Computed values

Sn2SiC3 [Imm2, orthorhombic] by PBE0-1/3 → calculated band-gap energy 3.13 eV